Compound  Space group  Case  Method  Remark  Result
bixbyite In₂O₃  No. 206  point defect V_{In}, charge -2, spin 1/2, on the In site with 6 O at a mean 2.19 Å, about C1 symmetry, nucleus: In with 6 O at 2.09 to 2.28 Å, 4.91 Å from the atom with the most spin  PBEsol on HSE06 geometries  this charge is never the stable one  quadrupolar coupling constant CQ of ¹¹⁵In -132 MHz; Voronoi spin population of the atom -0.001 electrons
InGaZnO₄  No. 10  point defect Zn_{In}, Ga and Zn ordered in rows, charge 0, spin 1/2, on the In site with 6 O at a mean 2.19 Å, about C2h symmetry, nucleus: In with 6 O at 2.16 to 2.23 Å, 2.18 Å from the atom with the most spin, mean of 2 alike  hybrid DFT (HSE06)  -  quadrupolar coupling constant CQ of ¹¹⁵In 187 MHz; asymmetry parameter of the electric-field-gradient (EFG) tensor 0.57; Voronoi spin population of the atom -0.004 electrons; s-orbital spin population in the atom's PAW sphere -0.003 electrons; integrated p spin density inside the atomic PAW sphere -0.002 electrons; d contribution to the site's PAW-sphere spin magnetisation -0.001 electrons